With PBE0, we obtain for a defect pair of a substitutional tantalum impurity at the hafnium site and a substitutional yttrium impurity at the hafnium site (Ta$_{Hf}$–Y$_{Hf}$) in o-hafnium oxide (Pca2$_1$) a complex binding energy (energy released on pairing) for Ta$_{Hf}^{•}$ + Y$_{Hf}^{×}$ -> (Ta$_{Hf}$–Y$_{Hf}$)$^{•}$ of 0.13 eV, a complex binding energy (energy released on pairing) for Ta$_{Hf}^{•}$ + Y$_{Hf}$′ -> (Ta$_{Hf}$–Y$_{Hf}$)$^{×}$ of 0.28 eV and a complex binding energy (energy released on pairing) for Ta$_{Hf}^{×}$ + Y$_{Hf}$′ -> (Ta$_{Hf}$–Y$_{Hf}$)′ of 0.13 eV.